Computed values

- Pb2AtBr3 (No. 156): r2SCAN+rVV10 mean Bader basin volume (Pb) 26.2 Å³, mean Bader basin volume (At) 51.4 Å³, mean Bader basin volume (Br) 39.5 Å³
- Cd2TlKCl6 (No. 15): r2SCAN+rVV10 mean Bader basin volume (K) 20.8 Å³, mean Bader basin volume (Tl) 28.2 Å³, mean Bader basin volume (Cd) 18.2 Å³, mean Bader basin volume (Cl) 31.1 Å³
- CrTaSi2 (No. 55): r²SCAN mean Bader basin volume (Ta) 14.0 Å³, mean Bader basin volume (Cr) 10.4 Å³, mean Bader basin volume (Si) 15.0 Å³
- Pa2NHSe2 (No. 72): r²SCAN mean Bader basin volume (Pa) 18.9 Å³, mean Bader basin volume (N) 11.6 Å³, mean Bader basin volume (H) 7.3 Å³, mean Bader basin volume (Se) 25.6 Å³
- Ir4RhTa5 (No. 123): r²SCAN mean Bader basin volume (Ta) 13.0 Å³, mean Bader basin volume (Rh) 17.5 Å³, mean Bader basin volume (Ir) 18.8 Å³
- KH2C10O8S4 (P-1): r²SCAN mean Bader basin volume (K) 20.7 Å³, mean Bader basin volume (H) 1.2 Å³, mean Bader basin volume (C) 8.1 Å³, mean Bader basin volume (O) 18.0 Å³, mean Bader basin volume (S) 22.4 Å³
- La2Ru2Ga (C2/c): r²SCAN mean Bader basin volume (La) 22.5 Å³, mean Bader basin volume (Ru) 23.1 Å³, mean Bader basin volume (Ga) 19.1 Å³
- YMnC2 (Amm2): r²SCAN mean Bader basin volume (Y) 13.8 Å³, mean Bader basin volume (Mn) 13.0 Å³, mean Bader basin volume (C) 12.1 Å³
- AlWFe2 (No. 123): r²SCAN mean Bader basin volume (Fe) 14.3 Å³, mean Bader basin volume (W) 15.6 Å³, mean Bader basin volume (Al) 7.8 Å³
- NiGd (No. 63): r²SCAN mean Bader basin volume (Gd) 19.4 Å³, mean Bader basin volume (Ni) 21.3 Å³
- Pd8Ge (No. 139): r²SCAN mean Bader basin volume (Pd) 15.0 Å³, mean Bader basin volume (Ge) 13.2 Å³
- Ga2WHf2 (No. 127): r²SCAN mean Bader basin volume (Hf) 14.3 Å³, mean Bader basin volume (W) 22.8 Å³, mean Bader basin volume (Ga) 17.9 Å³
- C8H28Cu2N12O6S6 (No. 2): r2SCAN+rVV10 mean Bader basin volume (Cu) 13.3 Å³, mean Bader basin volume (C) 6.1 Å³, mean Bader basin volume (O) 16.8 Å³, mean Bader basin volume (N) 16.5 Å³, mean Bader basin volume (H) 2.7 Å³, mean Bader basin volume (S) 26.8 Å³
- PuIn2Ba3O9 (No. 164): r2SCAN+U mean Bader basin volume (Ba) 23.2 Å³, mean Bader basin volume (In) 11.1 Å³, mean Bader basin volume (Pu) 13.3 Å³, mean Bader basin volume (O) 13.9 Å³
- IrRh2Mo (No. 40): r²SCAN mean Bader basin volume (Mo) 12.2 Å³, mean Bader basin volume (Rh) 14.2 Å³, mean Bader basin volume (Ir) 16.0 Å³
- Au5AgPd2Ca2 (No. 127): r²SCAN mean Bader basin volume (Ca) 13.0 Å³, mean Bader basin volume (Pd) 18.0 Å³, mean Bader basin volume (Ag) 19.0 Å³, mean Bader basin volume (Au) 22.6 Å³
- BiBa2Sb2 (No. 127): r2SCAN+rVV10 mean Bader basin volume (Ba) 29.5 Å³, mean Bader basin volume (Bi) 43.9 Å³, mean Bader basin volume (Sb) 39.5 Å³
- Au4Mg2Ba3 (No. 12): r²SCAN mean Bader basin volume (Ba) 28.5 Å³, mean Bader basin volume (Mg) 9.3 Å³, mean Bader basin volume (Au) 39.8 Å³
- Hf2TiAu (P4/mmm): r²SCAN mean Bader basin volume (Hf) 19.9 Å³, mean Bader basin volume (Ti) 14.3 Å³, mean Bader basin volume (Au) 23.9 Å³
- NiAg3Al6 (Pnnm): r²SCAN mean Bader basin volume (Ni) 25.0 Å³, mean Bader basin volume (Ag) 21.8 Å³, mean Bader basin volume (Al) 11.7 Å³
- CaCoTa2N4 (Cmcm): r²SCAN mean Bader basin volume (Ca) 11.0 Å³, mean Bader basin volume (Co) 9.1 Å³, mean Bader basin volume (Ta) 10.4 Å³, mean Bader basin volume (N) 12.0 Å³
- AgCs2F4 (No. 64): r²SCAN mean Bader basin volume (Cs) 35.1 Å³, mean Bader basin volume (Ag) 14.7 Å³, mean Bader basin volume (F) 15.5 Å³
- PdMnSr2O6 (No. 166): r2SCAN+U mean Bader basin volume (Sr) 16.4 Å³, mean Bader basin volume (Mn) 6.5 Å³, mean Bader basin volume (Pd) 10.3 Å³, mean Bader basin volume (O) 12.4 Å³
- Al6Zn2Ba (No. 123): r²SCAN mean Bader basin volume (Ba) 26.8 Å³, mean Bader basin volume (Zn) 22.3 Å³, mean Bader basin volume (Al) 17.9 Å³
- GaCoTb (No. 62): r²SCAN mean Bader basin volume (Tb) 17.0 Å³, mean Bader basin volume (Co) 17.8 Å³, mean Bader basin volume (Ga) 18.3 Å³
- SrHAsO4 (No. 13): r²SCAN mean Bader basin volume (Sr) 17.4 Å³, mean Bader basin volume (H) 1.1 Å³, mean Bader basin volume (As) 7.3 Å³, mean Bader basin volume (O) 15.4 Å³
- V4WMo5 (P4/mmm): r²SCAN mean Bader basin volume (V) 10.8 Å³, mean Bader basin volume (W) 16.2 Å³, mean Bader basin volume (Mo) 17.3 Å³
- GdBr3·6H2O (No. 13): r2SCAN+rVV10 mean Bader basin volume (Gd) 14.6 Å³, mean Bader basin volume (O) 17.3 Å³, mean Bader basin volume (H) 2.2 Å³, mean Bader basin volume (Br) 39.6 Å³
- Al3Sr2Si4 (No. 64): r²SCAN mean Bader basin volume (Sr) 17.7 Å³, mean Bader basin volume (Al) 10.2 Å³, mean Bader basin volume (Si) 29.0 Å³
- ScAgGeS3 (No. 63): r²SCAN mean Bader basin volume (Ag) 21.5 Å³, mean Bader basin volume (Sc) 10.0 Å³, mean Bader basin volume (Ge) 17.5 Å³, mean Bader basin volume (S) 25.9 Å³
- PdNb2 (No. 129): r²SCAN mean Bader basin volume (Nb) 16.6 Å³, mean Bader basin volume (Pd) 17.9 Å³
- Fe2RhIr3 (Cmcm): r²SCAN mean Bader basin volume (Fe) 9.9 Å³, mean Bader basin volume (Rh) 14.5 Å³, mean Bader basin volume (Ir) 15.7 Å³